| crystal | symmetry | theory | remark | result |
|---|---|---|---|---|
| Si2Ge3 | R3m | HSE06 hybrid DFT | - | mean atomic volume 22 A^3/atom |
| AuCu<sub>4</sub>Ag | F-43m, #216 | HSE06 hybrid DFT | - | Voigt-Reuss-Hill Poisson ratio ν<sub>VRH</sub> 0.347; isotropic aggregate V<sub>P</sub> 3.940 km/s; shear sound speed (polycrystalline) 1.908 km/s; θ<sub>D</sub> from the mean sound velocity 265.3 K |
| K<sub>4</sub>CdN<sub>2</sub> | R-3m, #166 | PET-OMAD-S (machine-learned potential) | - | E<sub>f</sub> 0.2 eV atom⁻¹ |
| V<sub>4</sub>CN | C2/m, #12 | HSE06 hybrid DFT | - | calculated band-gap energy 0.0 eV |
| Ba<sub>2</sub>HgSOBr<sub>2</sub> | Cm, #8 | r2SCAN meta-GGA | - | E<sub>f</sub> -2.0 eV atom⁻¹ |
| Zr2Ti3VO2 | Imm2 | DFT (PBEsol) | - | mean atomic volume 14 A^3/atom |
| LaScS<sub>2</sub> | P4/mmm, #123 | DFT (PBEsol) | - | elastic stiffness constant C<sub>13</sub> 25.16 GPa; elastic stiffness constant C<sub>33</sub> 231.3 GPa; elastic stiffness constant C<sub>44</sub> 19.32 GPa; Drude plasma energy ħω_p averaged over directions 5.640 eV; in-plane Drude plasma frequency 5.627 eV; unscreened plasma frequency along c 5.665 eV |
| YLuV2O8 | I-4m2 | r2SCAN meta-GGA | - | electron band mass 1.17 m₀ |
| NaLiCdI<sub>4</sub> | P2/m, #10 | MACE-MPA-0 (machine-learned potential) | - | shear sound speed (polycrystalline) 1.250 km/s; θ<sub>D</sub> from the mean sound velocity 126.5 K |
| In<sub>2</sub>Al<sub>3</sub>GaP<sub>4</sub>Sb<sub>2</sub> | Cm, #8 | HSE06 hybrid DFT | - | E<sub>f</sub> -0.4 eV atom⁻¹ |
| Ga<sub>2</sub>AlPBi<sub>2</sub> | Imm2, #44 | r2SCAN meta-GGA | - | E<sub>f</sub> -0.1 eV atom⁻¹ |
| K3NaN4I2 | Cm | BEEF-vdW | doubtful: it includes the strain energy of another functional's geometry | E<sub>f</sub> -0.7 eV atom⁻¹ |